Formula & Symmetry & Functional & Calculated minimum vertical band gap [eV] \\
\hline
SrTaAsO6 & #149 & DD-r²SCANH & 5.633 \\